DFT results

compound; symmetry; system; functional; remark; result
a free-standing (110) film of 6 cation layers cut from α-PbO2-type (Pbcn) TiO2; -; indexed on a 4.5 × 5.5 × 4.9 Å cell, bare; r2SCAN+rVV10; not checked against measurements; "mean cation Bader charge in cation layer 1 (counted from the surface, mean of both faces) 2.30 e; mean cation Bader charge in cation layer 2 (counted from the surface, mean of both faces) 2.35 e; mean cation Bader charge in cation layer 3 (counted from the surface, mean of both faces) 2.36 e"
clean (001) surface of silicon with 2×1 periodicity; -; "reaction Si2H6(g) → Si2H5* + H* (dissociative adsorption; Si2H5 goes to the P atom and H to the Si atom) at the two atoms of one dimer (bare Si and bare P), surface supercell of 2.36 nm²"; transition-state theory on rev-vdW-DF2//r2SCAN+rVV10; r2SCAN+rVV10 missed its lab check on barriers; "log10 of the rate of crossing the barrier in s⁻¹ (from the gas at 1 Torr, per free site, 400 °C) 1.5; log10 of the rate of crossing the barrier in s⁻¹ (from the gas at 1 Torr, per free site, 600 °C) 1.6; log10 of the rate of crossing the barrier in s⁻¹ (from the gas at 1 Torr, per free site, 800 °C) 1.7; log10 of the rate of crossing the barrier in s⁻¹ (from the gas at 1 Torr, per free site, 1000 °C) 1.8; log10 of the rate constant of crossing the barrier in s⁻¹ (from the adsorbed state, 400 °C) 8.3; log10 of the rate constant of crossing the barrier in s⁻¹ (from the adsorbed state, 600 °C) 9.1"
Li and Y co-doped wurtzite ZnO (4.17% and 4.17% of cation sites, respectively); -; fully relaxed, single Zn44Li2Y2O48 SQS, single domain; r2SCAN; not checked against measurements; "piezoelectric constant e33 1.50 C/m²; piezoelectric constant e31 -0.67 C/m²; piezoelectric constant e15 -0.49 C/m²; piezoelectric constant e31,f of a clamped film -1.53 C/m²"
single F adatom on a freestanding 1T-PtS2 monolayer; -; -; rev-vdW-DF2; not checked against measurements; formation energy when neutral (from F2 gas) -0.94 eV
CH2 + O → CH + OH reaction with all species adsorbed on Co(0001); -; -; rev-vdW-DF2; this method missed its lab check; activation barrier from the separately adsorbed reactants 1.09 eV
amorphous indium gallium zinc oxide with an atomic ratio of In:Ga:Zn = 3:1:1; -; "In atom (with a share of the trapped electrons; neighbours O at 2.16, 2.18, 2.18 and 2.59 Å; nearest metal Zn at 3.03 Å; 2.01 Å from the defect) at an O vacancy (charge 0; the missing O was bonded to 2 In and 1 Zn; nearest metals In at 2.0 Å, Zn at 2.1 Å, In at 2.6 Å, In at 2.7 Å and Ga at 3.4 Å)"; r2SCAN; "not checked against measurements; a learned potential made the glass; it may ionize in a larger cell; with the core hole its sign may differ"; "initial-state In 1s binding-energy shift (relative to its element's mean in the defect-free film) 0.44 eV; initial-state In 1s binding-energy shift (relative to the same atom without the defect) 0.43 eV"
the aqueous cleavage of the Ta-O bond of TaO(OH)2-OTaO(OH)2 (a cluster model of Ta2O5) by NH2OH (by its O); -; 3 further explicit waters, etchant at 1 mol/L, an alternative to the lowest path found, a path on which the metal first binds the new group; ωB97M-V/SMD//B3LYP-D4; "this method missed its lab check; the metal has fewer neighbors than in many solids, so may react far more easily than its film; the metal may hold too few waters; ωB97M-V's barriers on metals are below measured ones; forms with a further bridge, which can be much lower, were left out"; Gibbs energy barrier at 25 °C (largest rise from the reactants or any minimum reached first) 59.2 kJ/mol
Cl occupying a single Al vacancy 2.7 Å below the γ-TiAl(110) surface with Al termination; -; 4-atom cell indexing, off-site relaxation of Cl; r2SCAN+rVV10 on rescaled rev-vdW-DF2 geometries; "the same calculation in rev-vdW-DF2 missed its lab check on pure metals; the slab may have a lower magnetic state"; "substitution energy (Cl taken from gaseous HCl minus ½ H2, Al returned to solid Al) 2.62 eV; segregation energy (from the like site 5.5 Å deep, negative if this site is favored) -0.05 eV"
bare TiN(100); -; "reaction HexSH → C6H13S* + H* (by S-H scission, on the surface's metal atoms; HexSH = hexanethiol), 1.16 nm² cell, gas at 10 Pa"; transition-state theory on rev-vdW-DF2//r2SCAN+rVV10; "this method missed its lab check on sticking probabilities; a structure isn't fully relaxed; assumes that the H is carried off; crowded by its periodic images; with estimated vibrations"; "log10 of the net rate per site in s⁻¹, ignoring competing reactions (150 °C) 4.2; log10 of the net rate per site in s⁻¹, ignoring competing reactions (250 °C) 3.5; log10 of the net rate per site in s⁻¹, ignoring competing reactions (350 °C) 2.7; log10 of the net rate per site in s⁻¹, ignoring competing reactions (450 °C) 2.2"
bare Rh(111); -; "surface Rh atom (bonded to 9 Rh, and to C and Al of the adsorbate; 0.2 Å above the adsorbate-free surface's top heavy atom) beside intact adsorbed AlMeCl2, coverage 1.01 per nm²"; r2SCAN ΔSCF on r2SCAN+rVV10 geometries; its lab check passed, but had no case like this; "core-level Rh 3d5/2 binding energy (from the Fermi level, calibrated to one measured line) 307.20 eV; core-level Rh 3d5/2 binding-energy shift (relative to the substrate's own line) -0.01 eV; initial-state part of the Rh 3d5/2 shift (relative to the substrate's own line) -0.31 eV; final-state (screening) part of the Rh 3d5/2 shift (relative to the substrate's own line) 0.30 eV"
H_i defect in amorphous In-Ga-Zn oxide, cation ratio In:Ga:Zn = 3:2:1; -; Δμ = 0 relative to ½H2, EF = CBM, sample 8 with 174 atoms; r2SCAN; "a learned potential made the glass; not checked against measurements; the trap may ionise in a larger cell; includes a lasting rearrangement of the glass"; formation energy at the most stable site (charge -1, as a hydroxyl beside two trapped electrons) 0.29 eV
a free-standing (010) film of 2 cation layers cut from polar orthorhombic (Pca21) Hf0.5Zr0.5O2; -; polar axis c, Hf and Zr in alternate planes, with 2 H2O taken up on each face per 27 Å² cell; r2SCAN+rVV10; not checked against measurements; "surface stress along the cell's 5.06 Å edge (positive if tensile) -0.95 N/m; surface stress perpendicular to the cell's 5.06 Å edge (positive if tensile) -1.70 N/m; magnitude of the shear surface stress along the cell's 5.06 Å edge 0.10 N/m"
hexagonal La2O3; P-3m1; Sn on La's site, in its lowest form at each charge; r2SCAN; not checked against measurements; "lowest principal value of the elastic dipole (positive if it expands the crystal) (charge -1, Fermi level at the valence band top) 0.1 eV; middle principal value of the elastic dipole (positive if it expands the crystal) (charge -1, Fermi level at the valence band top) 2.8 eV; highest principal value of the elastic dipole (positive if it expands the crystal) (charge -1, Fermi level at the valence band top) 2.8 eV"
β-Ga2O3; C2/m, No. 12; O vacancy, q = +2, sites: Ga (4 O at 1.84–1.87 Å) and O (4 Ga at 1.87–2.08 Å); r2SCAN; such values missed their lab check, which had only other elements; "initial-state Ga 2p binding-energy shift from the perfect crystal (one atom 1.3 Å from the defect's centre) 0.94 eV; initial-state Ga 2p binding-energy shift from the perfect crystal (one atom 3.3 Å from the defect's centre) 1.04 eV; initial-state Ga 2p binding-energy shift from the perfect crystal (mean over 2 atoms 3.4 Å from the defect's centre) 1.04 eV; initial-state Ga 2p binding-energy shift from the perfect crystal (one atom 4.1 Å from the defect's centre) 0.93 eV"
wurtzite AlN; -; Ni interstitial, direction-averaged, at a neutral defect density of 1e20 cm^-3; PBEsol (partly with r2SCAN force constants) + T-matrix and Boltzmann transport; the same calculation in r2SCAN missed its lab check; "lattice thermal conductivity at 200 K 198 W/(m K); lattice thermal conductivity at 400 K 108 W/(m K); lattice thermal conductivity at 600 K 76.5 W/(m K)"
one nitrogen atom incorporated on the iridium sublattice of IrSi at 0.8 Å below the silicon-terminated (011) face; -; axis convention b < a < c, N relaxes away from the substitutional site; BEEF-vdW on rescaled rev-vdW-DF2 geometries; "the same calculation in rev-vdW-DF2 missed its lab check on pure metals; run without spin, though it may be magnetic; reference state: a whole plane shifted sideways, so it may depend on the slab's size"; segregation energy (from the like site 3.5 Å deep, negative if this site is favored) -0.21 eV
gas-phase ligand exchange Cu(iPr-amd) + AlH(CH3)2 → CuH + Al(iPr-amd)(CH3)2; -; iPr-amd: N,N'-diisopropylacetamidinate; PW6B95-D3(BJ)//ωB97X-D3(BJ); not checked against measurements; transition-state enthalpy at 298 K (relative to the separated reactants, singlet path, step 2 of 2) -228.4 kJ/mol
adsorbate-free Ru(0001); -; Cl atom (bonded to W) of intact adsorbed WCl5, at a coverage of 0.99/nm²; PBEsol ΔSCF on r2SCAN+rVV10 geometries; "its lab check passed, but had no case like this; at best metastable, as a reacted form is lower; a charge-transfer final state, so the main line may lie higher"; core-level Cl 2p3/2 binding energy (from the Fermi level, calibrated to one measured line) 197.72 eV
clean C54-TiSi2(001); -; "F atom (bonded to W, and to Ti of the surface; F-W 2.12 Å, F-surface Ti 2.05 Å; one of 2 alike) of intact adsorbed WF6, at a coverage of 0.64/nm²"; r2SCAN on r2SCAN+rVV10 geometries; "the thin slab distorts; the surface is metastable, as it has a lower form; at best metastable, as a reacted form is lower"; "Bader charge of F (ground state) -0.70 e; Bader charge of F (with the core hole, counting its charge) -0.04 e; adsorbate's gain of Bader electrons with the core hole (which overstates the charge transfer) 0.56"
InGaZnO4 in a low-density amorphous state at 5.24 g/cm³; -; "O atom (of a hydroxyl; neighbours In at 2.07 Å (which has 6 O), In at 2.11 Å (6 O); H at 0.977 Å; 0.98 Å from the defect) at an O vacancy holding two H (charge +2; as one H on metal and a hydroxyl; the missing O was bonded to 2 Ga and 2 Zn; nearest metals Ga at 1.8 Å, Ga at 1.9 Å, Zn at 2.6 Å, Zn at 3.4 Å and Zn at 3.6 Å)"; HSE06 ΔSCF on r2SCAN geometries; "a learned potential made the glass; includes a lasting rearrangement of the glass; without the cell's charged background, about 0.2 eV higher per unit of positive charge"; core-level O 1s binding-energy shift (relative to its element's mean in the defect-free film) 0.86 eV
Ir; Fm-3m, No. 225; [010] step on the (100) surface, unreconstructed monatomic step, vicinal (401) surface, terrace width 7.7 Å, Ir atom with coordination number 9 (cutoff 3.25 Å); PBEsol; -; "outward displacement from the bulk site (normal to the vicinal surface) -0.03 Å; mean change in its bond lengths from the bulk -0.9 %; centre of its occupied d states (relative to the Fermi level) -3.22 eV"
monoclinic ZrO2; -; F substituting for O neighboring the H interstitial, charge +1, spin 1/2, on the O site with 3 Zr at a mean 2.09 Å, about C1 symmetry, nucleus: F with 3 Zr at 2.21 to 2.29 Å, 1 H at 2.31 Å and 1 O at 2.49 Å, part of the defect, 2.23 Å from the atom with the most spin; HSE06; "this charge is never the stable one; in a test radical the isotropic part was over 25% off the all-electron value"; "isotropic ¹⁹F hyperfine coupling a -1.53 MHz; axial ¹⁹F hyperfine coupling b (A∥ = a + 2b) 4.14 MHz"
Si0.5Ge0.5(100)-(2×1), with one H on each dimer atom; -; etch step (*Ge)(*GeH)(*Si)SiH + H2O(g) → (*Ge)(*GeH)(*Si)Si(OH) + H2(g) (H2O replacing H), at a site where one Si atom starts bonded to H at 1.49, Si at 2.36, Ge at 2.40, Ge at 2.45 Å, 1.22 nm² cell; r2SCAN+rVV10; one random arrangement of the alloy; "zero-point correction to the activation barrier (from the adsorbed state) -0.11 eV; zero-point correction to the transition-state energy (relative to the separated reactants) -0.05 eV; zero-point correction to the adsorption energy before reaction 0.06 eV; zero-point correction to the reaction energy (from the separated reactants to the separated products) -0.14 eV"
amorphous HfO2 surface at a coverage of 6.7 OH per nm²; -; "Cl atom (bonded to Zr, and to Hf of the surface; Cl-Zr 2.57 Å, Cl-surface Hf 2.62 Å) of intact adsorbed ZrCl4, at a coverage of 0.84/nm²"; PBEsol ΔSCF on r2SCAN+rVV10 geometries; "not checked against measurements; one small patch, and a learned potential made the glass; a bond of the surface opens"; core-level Cl 2p3/2 binding-energy shift (relative to Cl bonded to Zr in gaseous ZrCl4) -2.65 eV